PBEsol run on rock-salt hafnium monocarbide in Fm-3m, #225, Pt_{Hf} defect, 1 in 16 finished: substitution energy = 5.1 eV
HSE06 run on strontium hafnate in R-3c, #167, Nb_{Hf} defect, 1 in 6 finished: substitution energy = 3.1 eV